We ran r2SCAN on PtRh2Zr(212) (P4/mmm) and found that its γ_surf is 2.47 J m⁻².

When orthorhombic Mn2B(131) (Fddd) is calculated with r2SCAN, the γ_surf is 2.73 J m⁻².

We ran r2SCAN on Sc2Sr3O6(10-11) (R-3c) (remark: may be polar) and found that its γ_surf is 1.32 J m⁻².

When ReTaBaNaO6(101) (P4/nmm) is calculated with r2SCAN, the γ_surf is 1.36 J m⁻².

We ran r²SCAN+U on V9Ti3MgO16(10-14) (R-3m) and found that its γ_surf is 1.34 J m⁻².

We ran r2SCAN on Co2Mn2SrGe3(103) (P4mm) and found that its γ_surf is 0.86 J m⁻².

When the (10-12) surface of MoRe3C2 (P-6m2) is calculated with r2SCAN, the γ_surf is 3.73 J m⁻².

When AlSi3C3N(10-10) (P3m1) is calculated with r2SCAN (remark: may be polar), the γ_surf is 3.18 J m⁻².

When MoFrO3F(110) (P4bm) is calculated with r²SCAN+rVV10, the γ_surf is 0.51 J m⁻².

When the (010) surface of Zr2(CN2)N2 (Immm) is calculated with r2SCAN, the γ_surf is 0.81 J m⁻².

We ran r2SCAN on the (141) surface of Mn2Fe2AlB4 (Immm) and found that its γ_surf is 2.31 J m⁻².

We ran r²SCAN+rVV10 on InSbSe(001) (Pm) and found that its γ_surf is 0.14 J m⁻².